GGA-PBE run on W2NbS3Se3, 2D slab finished: mean distance to the nearest neighbour = 2.464 Å, height between the outermost atoms = 3.493 Å, lattice constant a = 3.317 Å, lattice constant b = 17.20 Å, mean distance from the Nb site to its 6 nearest neighbours = 2.529 Å
DFT-LDA run on ordered Ge0.5Sn0.5O2 (space group Cmmm), same cell size and shape as HfSnO4 finished: mean distance to the nearest neighbour = 2.018 Å, mean distance from the Ge site to its 6 nearest neighbours = 2.000 Å
GGA-PBE run on K2Ge2Se5 (space group P21/m), sheared by +2.25% between the [001] and [010] axes finished: mean distance to the nearest neighbour = 2.567 Å, shortest distance from Ge to its first shell of neighbours = 2.302 Å, longest distance from Ge to its first shell of neighbours = 2.425 Å
r2SCAN meta-GGA run on rock-salt cobalt(II) oxide (space group Fm-3m), same cell size and shape as FeO finished: mean distance to the nearest neighbour = 2.138 Å, mean distance from the Co site to its 6 nearest neighbours = 2.138 Å